| crystal | case | theory | remark | result |
|---|---|---|---|---|
| amorphous oxide with a metal composition of In:Ga:Zn = 1:1:2 | O atom (bonded to 4 Zn; 2.92 Å from the defect) at interstitial H (charge +1; as a hydroxyl; nearest metals Zn at 2.5 Å, Zn at 2.6 Å, In at 2.8 Å, Zn at 2.8 Å and Zn at 2.9 Å) | LAK on r2SCAN geometries | such values missed their lab check; a learned potential made the glass | quadrupole coupling C_Q of ¹⁷O -0.82 MHz |
| non-crystalline In-Zn oxide of metal composition In:Zn = 1:1 | O atom (bonded to 2 In and 1 Zn; 3.79 Å from the defect) at an O vacancy holding one H (charge +1; as H on metal; the missing O was bonded to 4 In; nearest metals In at 2.1 Å, In at 2.2 Å, In at 2.8 Å, Zn at 3.2 Å and In at 3.2 Å) | r2SCAN | such values missed their lab check; a learned potential made the glass; includes a lasting rearrangement of the glass | quadrupole coupling C_Q of ¹⁷O 3.36 MHz; field-gradient asymmetry η 0.38 |
| non-crystalline InGaZnO4 formed by cooling at 3 kelvin per picosecond | O atom (bonded to 1 In, 1 Ga and 1 Zn; 3.56 Å from the defect) at an O vacancy holding one H (charge -1; as H on metal; the missing O was bonded to 2 In, 1 Ga and 1 Zn; nearest metals In at 1.3 Å, In at 2.1 Å, Ga at 2.3 Å, Zn at 2.7 Å and Ga at 3.4 Å) | r2SCAN | such values missed their lab check; a learned potential made the glass; metals trap two of the electrons, and in HSE06 such forms are almost never as stable as charge +1 | quadrupole coupling C_Q of ¹⁷O 5.12 MHz; field-gradient asymmetry η 0.43 |
| amorphous In-Ga-Zn oxide (In:Ga:Zn = 1:3:2) | O atom (bonded to 1 In and 2 Ga; 3.89 Å from the defect) at an O vacancy holding one H (charge -1; as H on metal; the missing O was bonded to 1 In, 1 Ga and 1 Zn; nearest metals Zn at 1.8 Å, In at 2.3 Å, Ga at 2.8 Å, Zn at 3.2 Å and Ga at 3.5 Å) | r2SCAN | such values missed their lab check; a learned potential made the glass; metals trap two of the electrons, and in HSE06 such forms are almost never as stable as charge +1; includes a lasting rearrangement of the glass | quadrupole coupling C_Q of ¹⁷O 5.75 MHz; field-gradient asymmetry η 0.34 |
| non-crystalline In-Ga oxide of metal composition In:Ga = 1:1 | O atom (bonded to 1 In and 3 Ga at 1.92 to 2.19 Å), pristine, quenched model 1 | r2SCAN | such values missed their lab check; a learned potential made the glass; the sign means little, as η is near 1 | quadrupole coupling C_Q of ¹⁷O -1.56 MHz; field-gradient asymmetry η 0.95 |
| amorphous In-Ga-Zn oxide (In:Ga:Zn = 2:1:3) | O atom (bonded to 2 In and 1 Ga; 3.92 Å from the defect) at interstitial H (charge -1; as a hydroxyl; nearest metals Zn at 2.4 Å, Ga at 2.5 Å, In at 2.7 Å, In at 2.7 Å and In at 2.7 Å) | r2SCAN | such values missed their lab check; a learned potential made the glass; metals trap two of the electrons, and in HSE06 such forms are almost never as stable as charge +1; includes a lasting rearrangement of the glass | quadrupole coupling C_Q of ¹⁷O 4.68 MHz; field-gradient asymmetry η 0.71 |
| amorphous oxide with a metal composition of In:Ga:Zn = 10:1:1 | O atom (bonded to 3 In and 1 Ga; 2.67 Å from the defect) at interstitial H (charge +1; as a hydroxyl; nearest metals In at 2.5 Å, In at 2.7 Å, Ga at 2.7 Å, In at 2.8 Å and In at 2.9 Å) | LAK on r2SCAN geometries | such values missed their lab check; a learned potential made the glass; includes a lasting rearrangement of the glass | quadrupole coupling C_Q of ¹⁷O -1.91 MHz |
| non-crystalline In-Zn oxide of metal composition In:Zn = 5:1 | O atom (bonded to 4 In at 2.06 to 2.36 Å), pristine, quenched model 2 | r2SCAN | such values missed their lab check; a learned potential made the glass | quadrupole coupling C_Q of ¹⁷O -2.41 MHz; field-gradient asymmetry η 0.63 |
| amorphous oxide with a metal composition of In:Ga:Zn = 5:1:3 | O atom (bonded to 3 In and 1 Zn; 3.47 Å from the defect) at interstitial H (charge +1; as a hydroxyl; nearest metals In at 2.3 Å, In at 2.5 Å, In at 2.6 Å, Ga at 2.6 Å and In at 3.2 Å) | LAK on r2SCAN geometries | such values missed their lab check; a learned potential made the glass; the sign means little, as η is near 1 | quadrupole coupling C_Q of ¹⁷O 1.47 MHz |
| non-crystalline In-Zn oxide of metal composition In:Zn = 2:1 | O atom (bonded to 2 In and 1 Zn at 1.99 to 2.18 Å), pristine, quenched model 1 | LAK on r2SCAN geometries | such values missed their lab check; a learned potential made the glass | quadrupole coupling C_Q of ¹⁷O -3.29 MHz |
| non-crystalline In-Ga oxide of metal composition In:Ga = 3:1 | O atom (of a hydroxyl; neighbours Ga at 1.92 Å (which has 3 O), In at 2.32 Å (6 O), In at 2.34 Å (6 O); H at 0.970 Å; 0.97 Å from the defect) at an O vacancy holding two H (charge +2; as one H on metal and a hydroxyl; the missing O was bonded to 2 In and 2 Ga; nearest metals Ga at 2.0 Å, In at 2.2 Å, Ga at 2.2 Å, In at 2.7 Å and Ga at 3.4 Å) | LAK on r2SCAN geometries | such values missed their lab check; a learned potential made the glass | quadrupole coupling C_Q of ¹⁷O -6.54 MHz; field-gradient asymmetry η 0.64 |
| amorphous In-Ga oxide (In:Ga = 1:5) | O atom (bonded to 1 In and 2 Ga at 1.85 to 2.13 Å) (the 3rd highest in coupling of 3 such), defect-free, quenched sample 2 | r2SCAN | such values missed their lab check; a learned potential made the glass | quadrupole coupling C_Q of ¹⁷O 5.45 MHz; field-gradient asymmetry η 0.77 |
| amorphous oxide with a metal composition of In:Ga:Zn = 3:1:1 | O atom (bonded to 4 In and 1 Ga; to 3 In and 1 Ga without the defect; 3.42 Å from the defect) at interstitial H (charge -1; as H on metal; nearest metals Zn at 1.6 Å, Zn at 1.7 Å, In at 2.6 Å, In at 2.7 Å and In at 3.5 Å) | r2SCAN | such values missed their lab check; a learned potential made the glass; usually not the lowest form at this charge; includes a lasting rearrangement of the glass; the sign means little, as η is near 1 | quadrupole coupling C_Q of ¹⁷O 2.23 MHz; field-gradient asymmetry η 0.93 |
| amorphous In-Ga oxide (In:Ga = 2:1) | O atom (bonded to 3 In and 1 Ga at 1.86 to 2.55 Å), defect-free, quenched sample 1 | r2SCAN with semicore states | such values missed their lab check; a learned potential made the glass | quadrupole coupling C_Q of ¹⁷O -3.26 MHz |
| non-crystalline In-Zn oxide of metal composition In:Zn = 1:3 | O atom (bonded to 2 In and 2 Zn; to 2 In and 3 Zn without the defect; 2.79 Å from the defect) at an O vacancy holding one H (charge -1; as H on metal; the missing O was bonded to 2 In and 2 Zn; nearest metals Zn at 1.8 Å, In at 2.0 Å, In at 2.3 Å, Zn at 2.4 Å and Zn at 3.3 Å) | LAK on r2SCAN geometries | such values missed their lab check; a learned potential made the glass; it may ionize in a larger cell; metals trap two of the electrons, and in HSE06 such forms are almost never as stable as charge +1 | quadrupole coupling C_Q of ¹⁷O -1.96 MHz |
| amorphous In2O3 (a-In2O3) | O atom (bonded to 4 In; 3.35 Å from the defect) at an O vacancy holding one H (charge -1; as H on metal; the missing O was bonded to 3 In; nearest metals In at 1.8 Å, In at 1.9 Å, In at 2.2 Å, In at 3.5 Å and In at 3.5 Å) | r2SCAN | such values missed their lab check; a learned potential made the glass; it may ionize in a larger cell; metals trap two of the electrons, and in HSE06 such forms are almost never as stable as charge +1 | quadrupole coupling C_Q of ¹⁷O 2.06 MHz; field-gradient asymmetry η 0.87 |